Calculated properties

Ga2Al2B3As7 (I-4m2), P = 5 GPa by PBE+D3 -> hole mass (harmonic mean over directions) 0.208 m_e